DFT results

When the etch step (*O)3Si(NH2) + HCl(g) → (*O)2SiCl(NH2) + *OH (HCl breaking the Si-O back bond) on α-cristobalite SiO2(101) with 4.9 NH2 per nm² (1.63 nm² cell) is calculated with transition-state theory on HSE06-D3(BJ)//r2SCAN+rVV10 with a ωB97M-V cluster correction (remark: r2SCAN+rVV10 missed its lab check on barriers; a higher saddle may lie on the way; the surface is metastable, as it has a lower form), the log10 of the rate of crossing the barrier in s⁻¹ (from the gas at 1 Torr, per free site, 25 °C) is -19.4, the log10 of the rate of crossing the barrier in s⁻¹ (from the gas at 1 Torr, per free site, 250 °C) is -10.2 and the log10 of the rate of crossing the barrier in s⁻¹ (from the gas at 1 Torr, per free site, 600 °C) is -5.3.